First-principles data

Q: What does PET-OMat-S+D3(BJ) (machine-learned potential) give for the (001) face of SnLi2F6 (P42/mnm) (4.6 Å film)?
A: The specific surface energy is 0.4 J/m^2.

Task: estimate the DFT-PBEsol result for neutral Va_C in VTi2C (P63/mmc) (32-atom cell) (remark: doubtful: the cells may differ in a second way, such as a distortion that only some of them made, so their differences needn't come from the stated change).
Answer: N(E) within ~0.4 eV of E_F 1.019 states/eV per atom

Q: What does DFT-r2SCAN give for neutral Va_Al (site 2 of 6) in Al6NiRu3 (Amm2) (30-atom cell) (remark: doubtful: the average over energy may be far from the value at the Fermi level itself, and can even change the other way)?
A: The N(E) within ~0.4 eV of E_F is 0.339 states/eV per atom.

Q: What does DFT-r2SCAN give for neutral Va_Ga (site 4 of 4) in AlGa4In3N8 (P3m1) (48-atom cell)?
A: The total spin moment per cell is 2.997 Bohr magnetons and the maximum spin magnetic moment on a single atom is 0.501 Bohr magnetons.

Q: What does BLYP give for Pb_Ge in GeCu2O4 (C2/c) (1 in 4) (remark: doubtful: it includes the strain energy of another functional's geometry)?
A: The substitution energy E_sub is 2.1 eV.

Task: estimate the r²SCAN+D3(BJ) result for Mo6V3Nb3Si4 (P1).
Answer: volume 14 Å^3/atom

Q: What does TASK give for W_Sc in Sc4C3 (I-43d) (1 in 16) (remark: doubtful)?
A: The n at 589 nm is 4.136.

Q: What does DFT-r2SCAN give for CuAg3La4 (P4/mmm)?
A: The a is 3.762 angstrom and the c is 15.17 angstrom.

Q: What does MACE-MPA-0 (machine-learned potential) give for neutral Ga_i in SnGa7Ba2 (P-4m2) (30-atom cell, from the pure elements)?
A: The ΔE_f is 1.9 eV.

Q: What does DFT-HSE06 give for neutral Va_Zn (site 1 of 3) in 6H-ZnS (P63mc) (36-atom cell) (remark: doubtful: the moment doesn't fit the electron count, so bands are partly filled on this k-mesh)?
A: The calculated widest DOS gap near the Fermi level E_F is 2.899 eV, the calculated E_gap (HOMO-LUMO) is 0.000 eV, the total spin moment per cell is 0.998 Bohr magnetons and the maximum spin magnetic moment on a single atom is 0.294 Bohr magnetons.
In experiments on undoped ZnS (6H, P63mc), the band gap is 3.84 eV.

Task: estimate the BEEF-vdW result for Cl_O (site 3 of 3) in Ca6O5F (C2/m) (1 in 15).
Answer: N(E) within ~0.4 eV of E_F 0.236 states/eV per atom

Task: estimate the DFT-HSE06 result for neutral Ag_As in Ag3Ca3As2Sb (P31m) (27-atom cell, from the pure elements) (remark: doubtful: it includes the strain energy of another functional's geometry).
Answer: ΔE_f 3.2 eV

Task: estimate the DFT-r2SCAN result for Ga_Sn (6-fold site) in Sn2CaO4 (Imma) (1 in 8).
Answer: a 6.193 angstrom, cell length b 7.326 angstrom, c 9.038 angstrom, average distance from the dopant site to its 6 nearest neighbors 2.035 angstrom and relative change in volume per atom -4.807 %

Task: estimate the DFT-HSE06 result for ordered Sc2Te0.75Se2.25 (C2).
Answer: enthalpy of formation -1.8 eV per atom

Q: What does sX-LDA give for the (010) face of YbBr2 (Pnnm) (10.1 Å film) (remark: 4f levels left out)?
A: The calculated bandgap is 5.1 eV.

Q: What does PET-OMat-S (machine-learned potential) give for Mn_Ir in D019 Ir3Mo (1 in 18)?
A: The substitution energy E_sub is 0.1 eV.

Task: estimate the DFT-HSE06 result for Pb substituting for Sn in Ba4CaAl5Sn (P-6m2) (1 in 4) (remark: doubtful).
Answer: N(E) within ~0.4 eV of E_F 0.245 states/eV per atom

Q: What does SG4 give for HfSn4S9Se (Cm) (remark: doubtful: it includes the strain energy of another functional's geometry)?
A: The enthalpy of formation is -0.6 eV per atom.

Task: estimate the r²SCAN+D4 result for the (11-20) surface of Sr2CdO3 (P-3m1) (10.6 Å film).
Answer: conduction band minimum below the vacuum level 1.8 eV

Task: estimate the r²SCAN+rVV10 result for Hf_W in WVGeSi3 (Amm2) (1 in 6).
Answer: substitution energy E_sub 0.3 eV

Q: What does PET-OMat-S (machine-learned potential) give for Pb substituting for Ti in Ti3Ni4 (R-3) (1 in 12) (remark: doubtful: the cells may differ in a second way, such as a distortion that only some of them made, so their differences needn't come from the stated change)?
A: The substitution energy E_sub is 1.4 eV.

Task: estimate the DFT-PBEsol result for FeSc2MnO6 (R-3) (remark: not the ground state).
Answer: N(E) within ~0.4 eV of E_F 0.407 states/eV per atom, spin polarization ratio near the Fermi energy -96.09 % and maximum spin magnetic moment on a single atom 3.532 Bohr magnetons

Q: What does DFT-PBEsol give for GaFeMo (P-62m)?
A: The a is 6.965 angstrom and the c is 2.762 angstrom.

Task: estimate the OFR2 result for neutral Mg_i in Mg2OS (Pmmn) (32-atom cell) (remark: doubtful: the moment doesn't fit the electron count, so bands are partly filled on this k-mesh).
Answer: calculated widest DOS gap near the Fermi level E_F 2.658 eV and calculated E_gap (HOMO-LUMO) 0.000 eV

Q: What does r²SCAN+rVV10 give for the (010) surface of SrMn2F6 (C2/m) (8.1 Å film) (remark: not the ground state)?
A: The ionization potential is 4.9 eV.

Q: What does DFT-HSE06 give for the (110) face of GaZnMn2 (Fm-3m) (4.1 Å film)?
A: The calculated bandgap is 0.0 eV.

Task: estimate the r²SCAN+rVV10 result for the (110) face of Au2MnMg (Fm-3m) (4.5 Å film) (remark: doubtful: the result may have an error that comes from the set-up or the analysis).
Answer: maximum spin magnetic moment on a single atom 4.412 Bohr magnetons

Task: estimate the DFT-PBEsol result for the (001) surface of Zr8Cu (I4/mmm) (4.2 Å film).
Answer: N(E) within ~0.2 eV of E_F 1.105 states/eV per atom

Task: estimate the DFT-r2SCAN result for Ta substituting for Sc (next to 6 S) in Sc3GeS2 (P-3m1) (3.7% Ta).
Answer: N(E) within ~0.4 eV of E_F 0.382 states/eV per atom

Q: What does WC give for NaKRbSb (F-43m)?
A: The B_0 is 16 GPa.

Q: What does DFT-PBEsol give for Li_Ag in Ag2YLa (Fm-3m) (1 in 16)?
A: The N(E) within ~0.4 eV of E_F is 1.001 states/eV per atom.

Q: What does LDA+SOC give for the (111) face of WCs2Br6 (Fm-3m) (6.1 Å film)?
A: The N(E) within ~0.2 eV of E_F is 1.130 states/eV per atom.